## orthorhombic Ru3Co in Pmm2, with the lattice vectors of Ru3Rh
WC results
net spin moment: 0.15 μ_B/atom

## cubic titanium difluoride in Fm-3m
r2SCAN+rVV10 results
net spin moment: 0.67 μ_B/atom

## cubic HfCr3N4 in Pm-3m
PBEsol results
remark: not the ground state
net spin moment: 1.01 μ_B/atom

## FeAl in Pm-3m
r2SCAN results
net spin moment: 0.39 μ_B/atom